Computed values

individual O atom on the (100) surface of Nb by r²SCAN+rVV10 -> distance to the nearest Nb atom (at the easiest hop's saddle) 1.96 Å, height above the clean surface's outermost atom (at the easiest hop's saddle) 1.23 Å, Bader charge (at the easiest hop's saddle) -1.19 e, magnitude of its Hirshfeld spin moment (at the easiest hop's saddle) 0.00 μB